argutite (GeO₂), oxygen vacancy, spin-1/2 center with charge +1 and roughly C_2v symmetry by PBEsol on HSE06 geometries (remark: this charge is never the stable one) -> spin population summed over all Ge atoms 0.51 electrons, spin population summed over all O atoms 0.49 electrons
ring-C5 adsorbed on Ru(10-15), ring-C5: a ring of bare carbon atoms by r²SCAN+rVV10//rev-vdW-DF2 (remark: the same calculation in rev-vdW-DF2 missed its lab check) -> energy of formation from CH₄(g) and H₂(g) 9.37 eV
solid Pb(C9H10NS2)2 (C9H10NS2 has SMILES CN(Cc1ccccc1)C(=S)[S-]), molecular crystal, space group P2/c, 2 formula units per primitive cell by rev-vdW-DF2 -> crystal density 2.060 g/cc, unit cell dimension along the unique axis 5.085 Å
gas-phase dissociative ionization e⁻ + InMe(nPr) → In(nPr) + CH3⁺ + 2 e⁻ by r²SCAN-D4//ωB97X-D3(BJ) (remark: not checked against measurements) -> minimum energy thermochemically required for the reaction at 0 K 11.30 eV
electron-impact ion-pair formation of In⁺ and H⁻ from gas-phase InH by B2GP-PLYP-D3(BJ)//ωB97X-D3(BJ) (remark: not checked against measurements) -> minimum energy thermochemically required for the reaction at 0 K 7.59 eV
amorphous InGaZnO4 of low density (5.24 g/cm³), In atom (bonded to 6 O; 3.68 Å from the defect) at interstitial H (charge -1; as H on metal; nearest metals In at 1.8 Å, Zn at 2.0 Å, Zn at 2.4 Å, Zn at 2.5 Å and In at 3.2 Å) by HSE06 on r²SCAN geometries (remark: such values missed their lab check, which had only other elements; a learned potential made the glass; usually not the lowest form at this charge) -> nuclear quadrupole interaction constant C_Q(¹¹⁵In) -162 MHz
one H substituting for O in amorphous In-Ga-Zn oxide (In:Ga:Zn = 3:1:1), mean value over the sites by HSE (remark: a learned potential made the glass; not checked against measurements; in r2SCAN it would probably ionise first at some sites) -> lowest single-hop barrier from metal-bound H to hydroxyl, charge state +1 1.14 eV, lowest barrier for a single H hop between metal atoms, charge state +1 1.39 eV
quartz (SiO₂) [No. 154], silicon-site boron next to fluorine in an interstitial position, charge -1, spin 1/2, about C1 symmetry, nucleus: Si with 1 F at 1.64 Å and 4 O at 1.64 to 1.85 Å, 1.66 Å from the atom with the most spin by DD-PBE0 on HSE06 geometries (remark: the isotropic part lacks core polarization) -> A_iso(²⁹Si) 70.4 MHz, ²⁹Si anisotropic HFCC A_aniso (A∥ = A_iso + 2A_aniso) -2.50 MHz
bare Mo(110), reaction [C2H5O]* + MoO2Cl2 → Cl* + [C2H5O]MoO2Cl* at a full inhibitor layer of ethanol (bound by EtOH → C2H5O* + ½ H2; 5.9 per nm²), 1.54 nm² cell by r²SCAN+rVV10 (remark: not checked against measurements; other bonds change too; the separated products may be too high) -> ΔEr for non-interacting reactants going to non-interacting products -0.58 eV
the reaction AlCl* → Al* + Cl* on W(110) by rev-vdW-DF2 (remark: this method puts whole depositions too far uphill) -> ΔE_rxn (species adsorbed separately) -0.16 eV
RuSi(110) (CsCl type, Ru/Si-terminated): cyclo[C(CHCH₃)CHCHCHCH]* → cyclo[C(CHCH₂)CHCHCHCH]* + H* by optB88-vdW//rev-vdW-DF2 (remark: not checked against measurements) -> ΔE_rxn (species adsorbed separately) 0.20 eV
P21/c HfO₂ with 9.38% of the cations replaced by Ce, fully relaxed Hf₂₉Ce₃O₆₄ supercell, one special quasi-random structure by GGA-PBEsol (remark: not checked against measurements) -> energy relative to the polar o-phase (Pca2_1) -38.1 meV per formula unit
pristine NiAl (110) facet, surface Ni atom (bonded to 6 Al and 3 Ni, and to N of the adsorbate; level with the adsorbate-free surface's top heavy atom) beside reacted N2O (split into N2 (on Ni) and O (on Al and Ni)), θ = 1.08 nm⁻² by PBEsol ΔSCF on r²SCAN+rVV10 geometries (remark: its lab check passed, but had no case like this; other products may be lower) -> Fermi-referenced Ni 2p3/2 XPS binding energy calibrated to a single measured peak 853.00 eV, Ni 2p3/2 binding energy shift relative to the substrate peak 0.12 eV
zircon-type HfSiO₄, silicon-on-hafnium antisite, charge 0, Cs symmetry, atom: the defect's Si, with 5 O and 1 Si as neighbours by r²SCAN (remark: the structure may be metastable in r2SCAN) -> largest principal self-force constant with all other atoms frozen 25.7 eV/Å², intermediate principal value of the onsite force-constant tensor Φii (all other atoms clamped) 23.0 eV/Å², minimum principal value of the onsite force-constant tensor Φii (all other atoms clamped) 16.7 eV/Å²
amorphous HfO₂ film on amorphous Al₂O₃, Al atom (bonded to 3 O at 1.81 to 1.86 Å and 1 Hf at 2.99 Å; 1.6 Å from the defect's centre; 0.2 Å into the amorphous HfO2 from the interface) at an O vacancy (charge -1; spin moment 1 μB; 1.7 Å into the amorphous HfO2 from the interface) in a stack by HSE06 ΔSCF (remark: atoms' shifts narrowly missed their lab check; one small model of the interface; the mean of any spin-split line; includes a wider rearrangement of the stack; the frozen core made Al's shifts 12% off in test molecules; the band offset between the layers probably has the wrong sign) -> Al 2p BE shift (reference: mean peak position inside the amorphous Al₂O₃, defect absent) -1.26 eV
a free-standing (-201) film of 6 cation layers cut from β (C2/m) Ga2O3, indexed on a 12.2 × 3.0 × 5.8 Å cell, 2×1 cell, with 1 NH3 taken up on each face per 45 Å² cell by r²SCAN+rVV10 (remark: not checked against measurements; sensitive to the arrangement of H) -> out-of-plane distance between metal-ion layers 1 and 2, numbered from the termination with the higher vacuum level 1.910 Å, out-of-plane distance between metal-ion layers 2 and 3, numbered from the termination with the higher vacuum level 2.866 Å, out-of-plane distance between metal-ion layers 3 and 4, numbered from the termination with the higher vacuum level 1.824 Å, out-of-plane distance between metal-ion layers 4 and 5, numbered from the termination with the higher vacuum level 2.866 Å, out-of-plane distance between metal-ion layers 5 and 6, numbered from the termination with the higher vacuum level 1.902 Å
pristine TiN (100) facet, C atom (bonded to 3 H and C) of intact adsorbed Si(nPr)Cl3, θ = 0.86 nm⁻² by r²SCAN ΔSCF on r²SCAN+rVV10 geometries (remark: its lab check passed, but had no case like this; at best metastable, as a reacted form is lower; a bond of the surface opens; the hole is probably overscreened in this small cell) -> Fermi-referenced C 1s XPS binding energy calibrated to a single measured peak 286.04 eV
Y in place of Zr paired with a vacancy of O at the 180° domain wall on (010) in polar orthorhombic (Pca21) ZrO2, with the tetragonal pattern kept and the polar layers in register, charge +1, defect at (0, 0, 0) and (-0.25, -0.25, 0.25) of the non-polar parent's cell, 3-fold O site, one defect per 54 Å² of wall, wall moving with oxygen staying in its cation tetrahedron by LDA on r²SCAN+rVV10 geometries (remark: not checked against measurements) -> domain-wall propagation barrier in the absence of the defect, at equal wall area 0.174 eV
polar orthorhombic (Pca21) Hf₀.₅Zr₀.₅O₂ with Ce on 12.5% of the cation sites, zero stress, single Hf₁₄Zr₁₄Ce₄O₆₄ SQS, homogeneous polarization switching via the tetragonal phase by GGA-PBEsol (remark: not checked against measurements) -> ΔEsw (switching barrier) 36.4 meV per formula unit, energy of the switched state relative to the initial state, with the dopant sites unchanged 3.4 meV per formula unit, spontaneous polarisation along c, taken as half the switched charge 48.5 μC/cm²
H₃O⁺-assisted hydrolysis of SiH₂(GeH₃)–GeH₃ (a cluster mimicking SiGe) at the Si–Ge bond in water, 3 additional explicit water molecules, 1 M etchant, direct pathway without adduct formation by ωB97M-V/C-PCM//B3LYP-D4 (remark: this method missed its lab check; probably too high, as the hydronium must stay beside the bond; ωB97M-V's barriers for Ge and SiGe are far above those from measured etch rates) -> overall free-energy barrier ΔG‡ (25 °C, largest climb from the reactants or any earlier minimum) 187.7 kJ mol⁻¹, lg(k/s⁻¹) per bond from Eyring theory at 25 °C and c(etchant) = 1 mol/L -20.1
amorphous In-Ga-Zn oxide (In:Ga:Zn = 2:1:1), O atom (bonded to 2 In and 2 Zn at 1.94 to 2.25 Å), defect-free, quenched sample 2 by r²SCAN (remark: such values missed their lab check; a learned potential made the glass) -> ¹⁷O quadrupole coupling constant (C_Q) -1.04 MHz, electric-field-gradient (EFG) asymmetry η 0.57
ScRh₆P₄ [No. 174], DFT-r2SCAN optimised crystal structure by r²SCAN with spin–orbit coupling + Boltzmann transport with a constant mean free path (remark: the same calculation in r2SCAN missed its lab check; so anisotropic that a polycrystal's value can lie far from the mean) -> ordinary low-field Hall coefficient RH for B ∥ a at 295 K (negative for electrons) -5.69 ×10⁻¹⁰ m³/C, ordinary Hall resistivity per unit field ρH/B at 295 K for weak B along c (negative for electron-like conduction) -2.73 ×10⁻¹⁰ m³/C, ordinary RH at 295 K (low-field limit, directional average, negative if electron-like) -4.70 ×10⁻¹⁰ m³/C
single Ru atom on freestanding graphene with a divacancy reconstructed into three pentagons and three heptagons by rev-vdW-DF2 on r²SCAN+rVV10 geometries (remark: not checked against measurements) -> barrier to cross the sheet from its landing position 2.97 eV
amorphous In-Ga-Zn oxide (In:Ga:Zn = 10:1:1), O atom (bonded to 3 In; 3.34 Å from the defect) at interstitial H (charge -1; as a hydroxyl; nearest metals In at 2.6 Å, Zn at 2.6 Å, In at 2.7 Å, In at 2.8 Å and Zn at 2.9 Å) by HSE06 on r²SCAN geometries (remark: such values missed their lab check; a learned potential made the glass; it may ionize in a larger cell; metals trap two of the electrons, and in HSE06 such forms are almost never as stable as charge +1) -> ¹⁷O quadrupole coupling constant (C_Q) 4.54 MHz
the (10-16)[1-210] symmetric tilt grain boundary in hcp Os by LAK + Landauer transport (remark: the same calculation in r2SCAN missed its lab check) -> area-normalized resistance 1.04 fΩ m², average reflection probability R 60.1 %, area-normalised Landauer conductance, G/A 0.5772 ×10¹⁵ S/m²
amorphous Ta2O5 with 4.7 OH per nm², reaction Ru(tmm)(CO)3 → Ru(tmm)(CO)2* + CO (Ru(tmm)(CO)3 = tricarbonyl(trimethylenemethane)ruthenium) at a full inhibitor layer of (dimethylamino)trimethylsilane (bound by SiMe3(NMe2) + H* → SiC3H9* + C2H7N; 3.9 per nm²), less one molecule per cell,, 1.27 nm² cell, gas at 10 Pa by transition-state theory on rev-vdW-DF2//r²SCAN+rVV10 (remark: not checked against measurements; one patch of a glass that a learned potential made; the slab has a lower form; with estimated vibrations) -> common logarithm of the net per-site reaction rate in s⁻¹ at 150 °C, competition from other reactions ignored -22.3, common logarithm of the net per-site reaction rate in s⁻¹ at 250 °C, competition from other reactions ignored -18.2, common logarithm of the net per-site reaction rate in s⁻¹ at 350 °C, competition from other reactions ignored -15.4
second transition state in the aqueous cleavage of the Ga-P bond of Ga(OH)2(H2O)-PH2 (a cluster model of GaP) by acid hydrolysis with H3O⁺, 2 further explicit waters, etchant at 1 mol/L, hydrolysis; at this point: Ga-P breaks by ωB97M-V/SMD//B3LYP-D4 (remark: the vibrations don't confirm a saddle) -> Wiberg index of the scissile Ga–P bond to the leaving group 0.17, IAO charge on the central Ga atom 1.36 e, IAO charge on the leaving P 0.10 e
SiMe3(NHSiMe3) adsorbed on fluorinated monoclinic HfO2(001), with 7.6 bridging F per nm², adsorbed without dissociation, 0.95/nm² by RPBE-D3//r²SCAN+rVV10 (remark: not checked against measurements; one of several forms of this termination; the surface is metastable, as it has a lower form) -> energy of adsorption, negative when adsorption is favorable -0.89 eV
gaseous Cu2(C7H12N3)2 in the saturated vapor over solid Cu2(C7H12N3)2 (C7H12N3 has SMILES C1CN=C2[N-]CCCN2C1), molecular crystal, SG P21/c, 2 f.u./primitive cell by r²SCAN+rVV10//rev-vdW-DF2 (remark: the same calculation in rev-vdW-DF2 missed its lab check on differences between like compounds; melting and decomposition are ignored; a very soft mode may overstate the entropy and pressure) -> amount fraction at the temperature at which the equilibrium vapour pressure is 1 Torr 1
bare, unpassivated NiSi(010) (space group No. 62, Pnma setting, b shortest), Cl atom (bonded to Si) of intact adsorbed SiHCl3, θ = 0.89 nm⁻² by RPBE ΔSCF on r²SCAN+rVV10 geometries (remark: not checked against measurements; the thin slab distorts; the surface is metastable, as it has a lower form; at best metastable, as a reacted form is lower) -> ΔBE(Cl 2p3/2) vs. Cl bonded to Si in SiHCl₃(g) (adsorbate-free surface work function Φ added) -2.77 eV
a single Co adatom on Co(0001) under 1.5% of biaxial compression by RPBE (remark: not checked against measurements) -> adatom migration barrier for hopping in the most favourable direction 0.121 eV
LuRh [No. 221], DFT-r2SCAN optimised crystal structure by GGA-PBEsol -> Sharvin conductance per unit area through the (001) plane 0.479 ×10¹⁵ S/m², Sharvin conductance per unit area through the (110) plane 0.517 ×10¹⁵ S/m², Sharvin conductance per unit area through the (111) plane 0.532 ×10¹⁵ S/m²